First-principles data

When Ba2AgO2F (space group R-3m) is calculated with optB86b-vdW, the electron effective mass is 0.97 m_e.

We ran AK13 on InBiS4 (space group P2/c) and found that its electron effective mass is 0.34 m_e.

When K2Li2SnSe4 (space group C2/m) is calculated with SOGGA, the electron effective mass is 0.16 m_e.

We ran r²SCAN on orthorhombic LiO₆Rb₅ (space group Imm2) and found that its electron effective mass is 0.72 m_e.

When tetragonal At₄Ca₄Cl₃F (space group I-42m) is calculated with mBEEF, the electron effective mass is 0.30 m_e.

We ran TASK on trigonal CdGa₂O₆Sn (space group P-3m1) and found that its electron effective mass is 0.34 m_e.

We ran GGA-PBEsol on AgAsO2 (space group P21/m) and found that its electron effective mass is 0.53 m_e.

We ran TM on orthorhombic Al₃As₆Ga₅Sb₂ (space group Amm2) and found that its electron effective mass is 0.08 m_e.

When monoclinic LuN₃W (space group P2₁/m) is calculated with GGA-PBEsol, the electron effective mass is 0.43 m_e.

When cubic IrLiSnZr (space group F-43m) is calculated with r²SCAN, the electron effective mass is 0.54 m_e.

When monoclinic CdHgTe₄Zn₂ (space group Pm) is calculated with optB88-vdW, the electron effective mass is 0.03 m_e.

We ran HSE on cubic AsBaK (space group F-43m) and found that its electron effective mass is 0.24 m_e.

We ran DFT-LDA on cubic AlCl₆Cs₂Li (space group Fm-3m) and found that its electron effective mass is 0.48 m_e.

When trigonal AlLiTe₂ (space group P-3m1) is calculated with TASK, the electron effective mass is 0.32 m_e.

When tetragonal AgCdNaS₄Sn (space group I-4) is calculated with BLYP, the electron effective mass is 0.18 m_e.

When triclinic Ba₂Ni₂O₇SSr₄ (space group P-1) is calculated with GGA-PBEsol (remark: doubtful), the electron effective mass is 1.81 m_e.